Computed values

## Ti3W2Zn (Cmmm)
MACE-MPA-0 (machine-learned potential) results
volume: 15.7 A^3/atom

## Ta2Si (ditantalum silicide) (I4/mcm), +2.4% strain applied along the [100] axis
LDA (VWN) results
density of states within about 0.2 eV of the Fermi energy: 0.568 states/eV per atom

## KBa2BiO5 (Immm)
r2SCAN results
longest K–neighbour distance in the first coordination sphere: 3.239 angstrom

## ordered Ca3Si0.5Ge0.5O (Imm2)
SCAN results
remark: doubtful: it includes the strain energy of another functional's geometry
heat of formation: -1.69 eV atom⁻¹

## Co2NiSn3 (C2/m), at the lattice parameters of Co2NiAl3
PBEsol results
remark: without LO-TO splitting
maximum zone-center phonon frequency (no LO-TO splitting): 368 cm^-1

## Ba3PbZr2O9 (P-3m1)
PBEsol results
static k value: 55.3

## In4AlSb5 (R3m)
AM05 results
computed bandgap energy: 0.00 eV

## SrRuPb2O6 (R-3)
HISS results
volume: 14.5 A^3/atom

## Y2CuGa (Fm-3m)
PBEsol results
remark: doubtful: two programs disagree under PBEsol
electron-phonon coupling parameter: 0.801

## ilmenite-type sodium niobate (R-3), (0001) plane strained biaxially by +2%
r2SCAN results
(0001) out-of-plane strain: -1.191 %

## MgHfSiO5 (Cc)
PBEsol results
remark: doubtful
hole effective mass (harmonic mean over directions): 4.087 m0

## Sr2NbO4 (I4/mmm)
r2SCAN results
remark: without LO-TO splitting
maximum zone-center phonon frequency (no LO-TO splitting): 626 cm^-1